r2SCAN+rVV10 gives initially bare amorphous HfO2, after adsorbing 10.0 HF per nm² (1.20 nm² cell) (remark: a rebuilt layer, which a real surface needn't reach; from a provisional projection; one patch of a glass that a learned potential made) a mean ICOHP of the intact back bonds to O before the modification (lifted surface Hf bonded to 6 F of the added atoms) of -6.46 eV and a mean ICOHP of the intact back bonds to O after the modification (lifted surface Hf bonded to 6 F of the added atoms) of -3.78 eV.